DFT results

1. CO2 phase III: MACE-MPA-0+D3(BJ) (machine-learned potential) heat of formation -1.51 eV atom⁻¹
2. Mg2Zr2PdPtIn2 (P-4m2): r²SCAN+rVV10 (remark: doubtful: it includes the strain energy of another functional's geometry) heat of formation -0.56 eV atom⁻¹
3. Ca2YS3 (P-3m1): DFT-LDA (remark: doubtful: it includes the strain energy of another functional's geometry) heat of formation -2.31 eV atom⁻¹
4. TiBiO3 (Pm-3m): RPA@r²SCAN heat of formation -2.08 eV atom⁻¹
5. Ag4HfSc3 (I4/mmm), I4/mmm configuration, 42% heteroatomic pairs: GGA-PBEsol heat of formation -0.21 eV atom⁻¹
6. Mg3Ru2In2 (R-3m): GGA-PBEsol heat of formation -0.07 eV atom⁻¹
7. TaNi6Si (P4/mmm): PET-OMat-S (machine-learned potential) heat of formation -0.38 eV atom⁻¹
8. Ni4Ru3FeTa4Mg4 (P-43m): r²SCAN heat of formation -0.18 eV atom⁻¹
9. Tl3KI4 (Cmmm): HSE heat of formation -1.02 eV atom⁻¹
10. PdRuV6 (Pm-3): OFR2 (remark: doubtful: it includes the strain energy of another functional's geometry) heat of formation -0.22 eV atom⁻¹
11. ZnAu5Na (I-4m2): MACE-MPA-0 (machine-learned potential) heat of formation -0.22 eV atom⁻¹
12. Rh4ZrHf5 (P4/mmm): rSCAN (remark: doubtful: it includes the strain energy of another functional's geometry) heat of formation -0.74 eV atom⁻¹